Ba2GeO6Zr (space group Fm-3m) by PBEsol → volume per atom 13.1 A^3/atom
K4Sb2Zn (space group R-3m), (10-10) biaxial strain, ε = -1% by PBEsol → volume per atom 41.0 A^3/atom
CdMgO3Zn (space group P3m1), uniaxial [1-100] strain of -0.75% by PBEsol → calculated lowest direct band-gap energy E_dir 0.510 eV
Ge3S2Se (space group C2/c) by rev-vdW-DF2 → E_form -0.38 eV per atom